Computed values

rev-vdW-DF2 gives the reaction Ru(acac)2(CO)2* → Ru(CH3C(O)CHC(CH2)O)(acac)(CO)2* + H* on Ru(0001) precovered with 7.5 O per nm² (1.59 nm² cell, acac: acetylacetonate) (remark: this method missed its lab check on clean surfaces' barriers) an E$_{TS}$ − E$_{IS}$, with the adsorbed reactant as initial state of 0.12 eV and a transition-state energy relative to that on the clean surface, both referenced to the gas phase of 1.00 eV.